[PBEsol on r2SCAN geometries] Al3Sc (Pm-3m), Nb migration by the vacancy mechanism, on Al's site, paired with a vacancy of Al (remark: not checked against measurements): solute-vacancy binding energy (positive if they attract) = 0.08 eV
[DFT-r2SCAN] cubic NiAl (Pm-3m, cubic), Li diffusion by exchange with a vacancy, substituting for Al, as a complex with a vacant Al site (remark: not checked against measurements): solute-vacancy binding energy (positive if they attract) = 0.03 eV
[DFT-r2SCAN] orthorhombic TiSi2 (Fddd, orthorhombic), Ga diffusion by exchange with a vacancy, on the Si sublattice, in a pair with one Si vacancy, cell setting with a < b < c (remark: not checked against measurements): solute-vacancy binding energy (positive if they attract) = 0.11 eV
[optB86b-vdW on r2SCAN geometries] TiC (Fm-3m), Pt migration by the vacancy mechanism, on C's site, paired with a vacancy of C (remark: not checked against measurements): solute-vacancy binding energy (positive if they attract) = 0.24 eV
[PBEsol on r2SCAN geometries] cubic HfN (Fm-3m, cubic), Al diffusion by exchange with a vacancy, substituting for N, as a complex with a vacant N site (remark: not checked against measurements): solute-vacancy binding energy (positive if they attract) = 0.30 eV
[PBEsol on r2SCAN geometries] hexagonal Ti (P6_3/mmc, hexagonal), W diffusion by exchange with a vacancy, substituting for Ti, as a complex with a vacant Ti site (remark: not checked against measurements): solute-vacancy binding energy (positive if they attract) = 0.11 eV
[PBEsol on r2SCAN geometries] MoN (Pnma), W migration by the vacancy mechanism, on Mo's site, paired with a vacancy of Mo, axes b < c < a (remark: not checked against measurements; the perfect host can distort, which makes this less sure): solute-vacancy binding energy (positive if they attract) = 0.16 eV
[DFT-r2SCAN] hexagonal NbN (P-6m2, hexagonal), Al diffusion by exchange with a vacancy, substituting for N, as a complex with a vacant N site (remark: not checked against measurements): solute-vacancy binding energy (positive if they attract) = 0.53 eV